DFT results

amorphous InGaZnO4 generated with a cooling rate of 270 K/ps, In atom (bonded to 5 O; 3.19 Å from the defect) at interstitial H (charge -1; as a hydroxyl; nearest metals Zn at 2.5 Å, In at 2.5 Å, In at 2.7 Å, Zn at 2.7 Å and Zn at 2.8 Å) by DFT-r2SCAN (remark: not checked against measurements; a learned potential made the glass; the structure isn't a minimum in HSE06; it may ionize in a larger cell; metals trap two of the electrons, and in HSE06 such forms are almost never as stable as charge +1; includes a lasting rearrangement of the glass; without the cell's charged background, about 0.2 eV higher per unit of positive charge; with the core hole its sign may differ) => initial-state In 1s binding-energy shift (relative to its element's mean in the defect-free film) -0.55 eV, initial-state In 1s binding-energy shift (relative to the same atom without the defect) -0.25 eV
amorphous In-Ga-Zn-O (In:Ga:Zn = 1:2:1), In atom (bonded to 5 O; 3.21 Å from the defect) at interstitial H (charge +1; as a hydroxyl; nearest metals Zn at 2.3 Å, Ga at 2.5 Å, In at 2.7 Å, Zn at 2.8 Å and Ga at 3.0 Å) by DFT-r2SCAN (remark: not checked against measurements; a learned potential made the glass; includes a lasting rearrangement of the glass; without the cell's charged background, about 0.2 eV higher per unit of positive charge; with the core hole its sign may differ) => initial-state In 1s binding-energy shift (relative to its element's mean in the defect-free film) 0.49 eV, initial-state In 1s binding-energy shift (relative to the same atom without the defect) -0.03 eV
indium zinc oxide (amorphous, 2 In per 1 Zn), In atom (bonded to 5 O; 3.65 Å from the defect) at an O vacancy holding one H (charge -1; as H on metal; the missing O was bonded to 3 In and 1 Zn; nearest metals Zn at 1.8 Å, In at 1.8 Å, In at 2.2 Å, Zn at 2.9 Å and In at 3.2 Å) by DFT-r2SCAN (remark: not checked against measurements; a learned potential made the glass; it may ionize in a larger cell; metals trap two of the electrons, and in HSE06 such forms are almost never as stable as charge +1; without the cell's charged background, about 0.2 eV higher per unit of positive charge; with the core hole its sign may differ) => initial-state In 1s binding-energy shift (relative to its element's mean in the defect-free film) -0.07 eV, initial-state In 1s binding-energy shift (relative to the same atom without the defect) 0.04 eV
amorphous In-Ga-Zn-O (In:Ga:Zn = 2:1:1), In atom (with a share of the trapped electrons; neighbours O at 2.10, 2.18, 2.35 and 2.52 Å; nearest metal Ga at 2.77 Å; 2.86 Å from the defect) at interstitial H (charge -1; as a hydroxyl; nearest metals Ga at 2.4 Å, Zn at 2.6 Å, Ga at 2.6 Å, Ga at 2.6 Å and In at 2.9 Å) by DFT-r2SCAN (remark: not checked against measurements; a learned potential made the glass; the structure isn't a minimum in HSE06; metals trap two of the electrons, and in HSE06 such forms are almost never as stable as charge +1; includes a lasting rearrangement of the glass; without the cell's charged background, about 0.2 eV higher per unit of positive charge; with the core hole its sign may differ) => initial-state In 1s binding-energy shift (relative to its element's mean in the defect-free film) 0.70 eV, initial-state In 1s binding-energy shift (relative to the same atom without the defect) 0.46 eV
amorphous In-Ga-Zn-O (In:Ga:Zn = 1:4:1), In atom (bonded to 6 O; 2.58 Å from the defect) at an O vacancy holding two H (charge +2; as one H on metal and a hydroxyl; the missing O was bonded to 1 In and 2 Ga; nearest metals Ga at 1.6 Å, Ga at 2.0 Å, In at 2.6 Å, Ga at 3.2 Å and Ga at 3.3 Å) by DFT-r2SCAN (remark: not checked against measurements; a learned potential made the glass; without the cell's charged background, about 0.2 eV higher per unit of positive charge; with the core hole its sign may differ) => initial-state In 1s binding-energy shift (relative to its element's mean in the defect-free film) -0.33 eV, initial-state In 1s binding-energy shift (relative to the same atom without the defect) -0.05 eV
amorphous In-Ga-Zn-O (In:Ga:Zn = 3:1:2), In atom (neighbours O at 2.04, 2.15, 2.16 and 2.29 Å; H at 1.85 Å; nearest metal In at 3.22 Å; 1.85 Å from the defect) at an O vacancy holding one H (charge +1; as H on metal; the missing O was bonded to 2 In, 1 Ga and 1 Zn; nearest metals In at 2.0 Å, In at 2.2 Å, Ga at 2.3 Å, Zn at 2.9 Å and Ga at 3.3 Å) by DFT-r2SCAN (remark: not checked against measurements; a learned potential made the glass; without the cell's charged background, about 0.2 eV higher per unit of positive charge; with the core hole its sign may differ) => initial-state In 1s binding-energy shift (relative to its element's mean in the defect-free film) 0.21 eV, initial-state In 1s binding-energy shift (relative to the same atom without the defect) -0.23 eV
amorphous In-Ga-Zn-O (In:Ga:Zn = 1:1:2), In atom (bonded to 5 O; 3.24 Å from the defect) at interstitial H (charge +1; as a hydroxyl; nearest metals In at 2.5 Å, Zn at 2.5 Å, Zn at 2.5 Å, Ga at 2.9 Å and In at 3.2 Å) by DFT-r2SCAN (remark: not checked against measurements; a learned potential made the glass; without the cell's charged background, about 0.2 eV higher per unit of positive charge; with the core hole its sign may differ) => initial-state In 1s binding-energy shift (relative to its element's mean in the defect-free film) 0.14 eV, initial-state In 1s binding-energy shift (relative to the same atom without the defect) -0.16 eV
amorphous In-Ga-Zn-O (In:Ga:Zn = 5:1:3), In atom (bonded to 5 O; 3.90 Å from the defect) at an O vacancy holding one H (charge +1; as H on metal; the missing O was bonded to 2 In and 1 Zn; nearest metals In at 2.1 Å, In at 2.1 Å, Zn at 2.2 Å, In at 3.2 Å and Zn at 3.2 Å) by DFT-r2SCAN (remark: not checked against measurements; a learned potential made the glass; without the cell's charged background, about 0.2 eV higher per unit of positive charge; with the core hole its sign may differ) => initial-state In 1s binding-energy shift (relative to its element's mean in the defect-free film) 0.08 eV, initial-state In 1s binding-energy shift (relative to the same atom without the defect) 0.02 eV